DFT results

At the RPBE//rev-vdW-DF2 level, SiF(CH3)2(a) → Si(CH3)2(a) + F(a) on the Ru(0001) facet shows an energy barrier for the surface reaction from the adsorbed initial state of 0.94 eV.
At the optB88-vdW//rev-vdW-DF2 level, the elementary step CHNC* + * → CH* + CN* on Mo(111) (remark: the same calculation in rev-vdW-DF2 missed its lab check) shows an energy barrier for the surface reaction from the adsorbed initial state of 0.70 eV.
According to rev-vdW-DF2, the reaction N2H4* → NH2NH* + H* on Rh(111) precovered with 2.0 CH2CHCH2 per nm² (1.01 nm² cell) (remark: this method missed its lab check on clean surfaces' barriers) has an energy barrier for the surface reaction from the adsorbed initial state of 0.70 eV, an activation barrier for the back reaction starting from separately adsorbed products of 1.17 eV and an E_TS(covered) − E_TS(clean), both relative to the gas phase of 0.24 eV.